DFT results

compound & method & energy barrier for the hop [eV] \\
\hline
Si hopping along O-Si⁴⁺-O at a Si(001)/SiO2 interface, model A (around 18: Si-O-Si 144° and 154°) at +0.7% strain & HSE06 (CP2K, on relaxed structures) & 1.90 \\